Simulation summary

monoclinic hafnium oxide (space group P2₁/c), Y_Hf–Nb_Hf complex, spin-1/2 center with charge +1 and roughly C1 symmetry by PBEsol on HSE06 geometries → integrated spin density summed over all Hf sites -0.04 electrons, integrated spin density summed over all Nb sites 0.00 electrons, integrated spin density summed over all O sites 1.05 electrons, integrated spin density summed over all Y sites 0.00 electrons